Calculated properties

- TaBiBa2O6 [Amm2]: MACE-MPA-0 (machine-learned potential) lowest zone-center optical phonon frequency (negative if imaginary) 13.70 1/cm
- Al2Os [I4/mmm], +0.8% (001) biaxial strain: PBE lowest zone-center optical phonon frequency (negative if imaginary) 234.3 1/cm
- BaMn2SnO6 [P4/mmm]: PET-OMat-S (machine-learned potential) lowest zone-center optical phonon frequency (negative if imaginary) -162.8 1/cm
- Pb3SiO [Pm-3m]: SevenNet-l3i5 (machine-learned potential) lowest zone-center optical phonon frequency (negative if imaginary) -149.3 1/cm
- Zn2HgCdS4 [P3m1], -1% (10-10) biaxial strain: SevenNet-l3i5+D3(BJ) (machine-learned potential) lowest zone-center optical phonon frequency (negative if imaginary) 28.09 1/cm
- AlNbO4 [P-4m2], on the lattice of ScNbO4: MACE-MPA-0 (machine-learned potential) lowest zone-center optical phonon frequency (negative if imaginary) 11.74 1/cm
- AgSrOF [P4/nmm], at 2 GPa: PET-OMat-S (machine-learned potential) lowest zone-center optical phonon frequency (negative if imaginary) -129.4 1/cm
- Mo4S7Se [Cm]: PET-OMAD-S+D3(BJ) (machine-learned potential) lowest zone-center optical phonon frequency (negative if imaginary) 38.76 1/cm